| formula | space group | system | method | ΔEf [eV/atom] |
|---|---|---|---|---|
| Ag2O2Te | P2_1 | - | r²SCAN+rVV10 | -0.62 |
| B2CaO6Te | P1 | - | DFT (r2SCAN) | -2.31 |
| LaO2 | C2/m | - | DFT (r2SCAN) | -3.05 |
| Sb2Zn | Pna2_1 | without spin polarization | r²SCAN+rVV10 | -0.04 |